## Al<sub>3</sub>Ni<sub>2</sub> (P-3m1), vacancy-mediated migration of Ir, on Ni's site, paired with a vacancy of Ni
DFT (r2SCAN) results
remark: this method missed its lab check
E<sub>a</sub> for diffusion at constant c<sub>v</sub>: 3.09 eV

## TiSi2 (Cmcm), La migration by the vacancy mechanism, on Si's site, paired with a vacancy of Si, axes a < c < b
PBEsol on r2SCAN geometries results
remark: the same calculation in r2SCAN missed its lab check
E<sub>a</sub> for diffusion at constant c<sub>v</sub>: 0.04 eV

## RuSi (Pm-3m), Cr migration by the vacancy mechanism, on Si's site, paired with a vacancy of Si
optB86b-vdW on r2SCAN geometries results
remark: the same calculation in r2SCAN missed its lab check
E<sub>a</sub> for diffusion at constant c<sub>v</sub>: 3.59 eV

## RuTi (Pm-3m), Ir migration by the vacancy mechanism, on Ru's site, paired with a vacancy of Ru
PBEsol on r2SCAN geometries results
remark: the same calculation in r2SCAN missed its lab check; an upper bound
E<sub>a</sub> for diffusion at constant c<sub>v</sub>: 4.40 eV

## Nb4N3 (I4/mmm), Zr migration by the vacancy mechanism, on Nb's site, paired with a vacancy of Nb
PBEsol on r2SCAN geometries results
remark: the same calculation in r2SCAN missed its lab check
E<sub>a</sub> for diffusion at constant c<sub>v</sub>: 3.83 eV

## tantalum(III) nitride (P-62m), vacancy-mediated migration of vanadium, on Ta's site, paired with a vacancy of Ta
RPBE on r2SCAN geometries results
remark: the same calculation in r2SCAN missed its lab check; may not be converged with the cell's size
E<sub>a</sub> for diffusion at constant c<sub>v</sub>: 3.78 eV

## NbC (Fm-3m), Ni migration by the vacancy mechanism, on C's site, paired with a vacancy of C
PBEsol on r2SCAN geometries results
remark: the same calculation in r2SCAN missed its lab check; the ideal crystal is unstable in this method
E<sub>a</sub> for diffusion at constant c<sub>v</sub>: 2.64 eV

## WC (P-6m2), Sn migration by the vacancy mechanism, on C's site, paired with a vacancy of C
PBEsol on r2SCAN geometries results
remark: the same calculation in r2SCAN missed its lab check; an upper bound
E<sub>a</sub> for diffusion at constant c<sub>v</sub>: 3.29 eV

## tantalum heminitride (P-31m), vacancy-mediated migration of Pt, on Ta's site, paired with a vacancy of Ta
DFT (r2SCAN) results
remark: this method missed its lab check
E<sub>a</sub> for diffusion at constant c<sub>v</sub>: 3.17 eV

## AlSc (Pm-3m), vacancy-mediated migration of Mo, on Al's site, paired with a vacancy of Al
optB86b-vdW on r2SCAN geometries results
remark: the same calculation in r2SCAN missed its lab check; the whole cell distorts, so it may depend on the cell's size; an upper bound
E<sub>a</sub> for diffusion at constant c<sub>v</sub>: 2.91 eV

## zirconium disilicide (Cmcm), vacancy-mediated migration of Ga, on Si's site, paired with a vacancy of Si, axes c < a < b
RPBE on r2SCAN geometries results
remark: the same calculation in r2SCAN missed its lab check
E<sub>a</sub> for diffusion at constant c<sub>v</sub>: 1.22 eV

## Al<sub>3</sub>Ru<sub>2</sub> (I4/mmm), vacancy-mediated migration of Zn, on Ru's site, paired with a vacancy of Ru
optB86b-vdW on r2SCAN geometries results
remark: the same calculation in r2SCAN missed its lab check; an upper bound
E<sub>a</sub> for diffusion at constant c<sub>v</sub>: 2.80 eV

## tantalum diboride (P6/mmm), vacancy-mediated migration of K, on Ta's site, paired with a vacancy of Ta
DFT (r2SCAN) results
remark: this method missed its lab check; the ideal crystal is unstable in this method
E<sub>a</sub> for diffusion at constant c<sub>v</sub>: 6.43 eV

## AlTi<sub>2</sub>C (P6<sub>3</sub>/mmc), vacancy-mediated migration of Au, on Al's site, paired with a vacancy of Al
DFT (r2SCAN) results
remark: this method missed its lab check
E<sub>a</sub> for diffusion at constant c<sub>v</sub>: 0.72 eV

## TiTaN2 (I41/amd), Sb migration by the vacancy mechanism, an ordered alloy, on N's site, paired with a vacancy of N
PBEsol on r2SCAN geometries results
remark: the same calculation in r2SCAN missed its lab check
E<sub>a</sub> for diffusion at constant c<sub>v</sub>: 1.60 eV

## ditantalum carbide (P-3m1), vacancy-mediated migration of Rh, on Ta's site, paired with a vacancy of Ta
RPBE on r2SCAN geometries results
remark: the same calculation in r2SCAN missed its lab check
E<sub>a</sub> for diffusion at constant c<sub>v</sub>: 2.54 eV

## ZrC (Fm-3m), Rh migration by the vacancy mechanism, on C's site, paired with a vacancy of C
PBEsol on r2SCAN geometries results
remark: the same calculation in r2SCAN missed its lab check
E<sub>a</sub> for diffusion at constant c<sub>v</sub>: 2.22 eV

## titanium(IV) carbide (Fm-3m), vacancy-mediated migration of La, on Ti's site, paired with a vacancy of Ti
RPBE on r2SCAN geometries results
remark: the same calculation in r2SCAN missed its lab check; a lower path may be missing
E<sub>a</sub> for diffusion at constant c<sub>v</sub>: 1.82 eV

## moly disilicide (I4/mmm), vacancy-mediated migration of Zr, on Mo's site, paired with a vacancy of Mo
optB86b-vdW on r2SCAN geometries results
remark: the same calculation in r2SCAN missed its lab check; may not be converged with the cell's size; an upper bound
E<sub>a</sub> for diffusion at constant c<sub>v</sub>: 5.62 eV

## titanium carbosilicide (P6<sub>3</sub>/mmc), vacancy-mediated migration of In, on Si's site, paired with a vacancy of Si
RPBE on r2SCAN geometries results
remark: the same calculation in r2SCAN missed its lab check
E<sub>a</sub> for diffusion at constant c<sub>v</sub>: 0.90 eV

## niobium disilicide (P6<sub>2</sub>22), vacancy-mediated migration of Mn, on Nb's site, paired with a vacancy of Nb
PBEsol on r2SCAN geometries results
remark: the same calculation in r2SCAN missed its lab check; an upper bound; a lower path may be missing
E<sub>a</sub> for diffusion at constant c<sub>v</sub>: 4.62 eV

## molybdenum hemicarbide (Pbcn), vacancy-mediated migration of Pd, on Mo's site, paired with a vacancy of Mo, axes a < c < b
RPBE on r2SCAN geometries results
remark: the same calculation in r2SCAN missed its lab check
E<sub>a</sub> for diffusion at constant c<sub>v</sub>: 2.36 eV

## TaSi2 (P6222), V migration by the vacancy mechanism, on Ta's site, paired with a vacancy of Ta
DFT (r2SCAN) results
remark: this method missed its lab check; an upper bound
E<sub>a</sub> for diffusion at constant c<sub>v</sub>: 5.65 eV

## AlOs (Pm-3m), vacancy-mediated migration of Cd, on Al's site, paired with a vacancy of Al
PBEsol on r2SCAN geometries results
remark: the same calculation in r2SCAN missed its lab check; an upper bound
E<sub>a</sub> for diffusion at constant c<sub>v</sub>: 3.31 eV